Within LDA, charge-compensated Ga-doped tetragonal ZrO2 (P42/nmc) with Ga on 6.25% of cation sites and vacancies on 1.56% of O sites (clamped to the polar phase's (111) plane at -3% biaxial strain, in its own lowest orientation, one quasi-random Zr30Ga2O63 cell) (remark: the same calculation in r2SCAN+rVV10 missed its lab check) is found to have an energy relative to the antipolar Pbca film of -71.5 meV per formula unit.